SnGe7 [C2/m], neutral Ge vacancy (site 5 of 5), 32-atom cell, Ge-rich by DFT-HSE06 (remark: doubtful: it includes the strain energy of another functional's geometry) => formation energy 2.42 eV